First-principles data

Within PBE, Sn3ZrAsTe7 (R-3m, No. 166) (middle pair) (remark: doubtful: it includes the strain energy of another functional's geometry) is found to have a pair binding energy (negative = bound) of -0.042 eV. Sr8H8Br7Cl (C2/m, No. 12) (short dopant–dopant distance) was studied in r²SCAN, where its pair binding energy (negative = bound) equals -0.003 eV.